Simulation summary

Crystal, Case, Functional, Remark, Nuclear quadrupole interaction constant C_Q(¹¹⁵In) [MHz]
low-density non-crystalline InGaZnO₄ (mass density 4.75 g/cm³), "In atom (bonded to 5 O; 3.47 Å from the defect) at an O vacancy holding one H (charge -1; as H on metal; the missing O was bonded to 3 In; nearest metals In at 2.0 Å, In at 2.6 Å, In at 2.9 Å, Zn at 3.1 Å and In at 3.6 Å)", LAK on r²SCAN geometries, "such values missed their lab check, which had only other elements; a learned potential made the glass; metals trap two of the electrons, and in HSE06 such forms are almost never as stable as charge +1", 241